Computed values

Formula  Space group  Case  Method  Remark  Al 2p binding energy shift from the defect-free crystal in the initial-state approximation, for one atom 2.6 Å from the defect centre (lower value of 2 site types at this distance) [eV]  Initial-state Al 2p core-level binding energy shift relative to the pristine crystal, averaged over 2 atoms at 2.6 Å from the defect center (higher value of 2 inequivalent site types at that distance) [eV]  Defect-induced change in the 2p binding energy of one aluminum atom 3.4 Å from the center of the defect (initial-state model, relative to the perfect crystal) [eV]  Defect-induced change in the 2p binding energy of one aluminum atom 3.5 Å from the center of the defect (initial-state model, relative to the perfect crystal) [eV]  Average change in aluminum 2p binding energy from its perfect-crystal value for 3 atoms 4.0 Å from the defect center (initial-state approximation) [eV]  Defect-induced change in the 2p binding energy of one aluminum atom 4.1 Å from the center of the defect (initial-state model, relative to the perfect crystal) [eV]
wurtzite AlN  P63mc  B on Al's site next to Mg on Al's site, charge -1  r²SCAN  such values missed their lab check, which had only other elements  -0.54  -0.46  -0.32  -0.62  -0.30  -0.60